We ran r2SCAN meta-GGA on CoPt3 intermetallic (Pmmm, #47) and found that its smallest platinum–platinum separation d_min is 2.64 angstrom and its shortest Co–Pt bond length is 2.70 angstrom.

When La2Pd3GaSi4 (lanthanum palladium gallium silicide) (P-4m2, #115) is calculated with r2SCAN meta-GGA (remark: metallic, and in good metals electrons carry most of the heat), the bulk-to-shear modulus ratio is 2.43, the speed of sound (longitudinal) is 5.15 km/s, the transverse acoustic velocity is 2.66 km/s, the average sound velocity is 2.97 km/s, the Debye temperature (ΘD) is 335 K and the minimum lattice thermal conductivity κ_min is 0.83 W m-1 K-1.

We ran r2SCAN meta-GGA on Cu2MoO12Sr4W (P4/m, #83) and found that its ab-plane hole mass is 9.5 mₑ and its mh* along c is 0.45 mₑ.

When Ti12Al3Sb (titanium aluminum antimonide) (Pmmm, #47) is calculated with r2SCAN meta-GGA, the N(EF) including spin-orbit coupling is 0.95 per eV per atom.

When Sn3O4 (tin oxide) (P21/c, #14) is calculated with r2SCAN+rVV10, the avg. Bader charge (Sn) is 1.76 e and the avg. Bader charge (O) is -1.32 e.

We ran r2SCAN+U on cubic CrLaO3 and found that its avg. Bader charge (La) is 2.16 e, its avg. Bader charge (Cr) is 1.87 e and its avg. Bader charge (O) is -1.34 e.

When Ag4BiF8 (silver bismuth fluoride) (R-3m, #166) is calculated with r2SCAN meta-GGA, the avg. Bader charge (Ag) is 0.90 e, the avg. Bader charge (Bi) is 2.23 e and the avg. Bader charge (F) is -0.73 e.

We ran r2SCAN meta-GGA on Pd14CuGe (Amm2) and found that its number of 4d electrons per palladium atom in filled states is 9.3, its centroid of the occupied Pd 4d PDOS (EF = 0) is -2.55 eV, its number of 3d electrons per copper atom in filled states is 9.8, its centroid of the occupied Cu 3d PDOS (EF = 0) is -2.10 eV, its number of 4s electrons per germanium atom in filled states is 1.4 and its centroid of the occupied Ge 4s PDOS (EF = 0) is -9.14 eV.

When B7BrCo3O13 (F222, #22) is calculated with r2SCAN+U, the mh* along c is 6.6 mₑ, the mh* (∥ b) is 9.3 mₑ and the mh* (∥ a) is 19 mₑ.

We ran r2SCAN meta-GGA on Sc3O (scandium oxide) (P6322, #182) and found that its elastic tensor component C11 is 157 GPa, its elastic tensor component C12 is 65.1 GPa, its elastic tensor component C13 is 46.4 GPa, its elastic tensor component C33 is 190 GPa and its elastic tensor component C44 is 48.6 GPa.

We ran r2SCAN meta-GGA on ScRh2Si3 (scandium rhodium silicide) (I4/mmm, #139) and found that its worst-axis ρ0λ is 79.0 ×10⁻¹⁶ Ω m².

We ran r2SCAN meta-GGA on Sr3Cu2Ge3 (strontium copper germanide) (Cmcm, #63) and found that its worst-axis ρ0λ is 78.3 ×10⁻¹⁶ Ω m².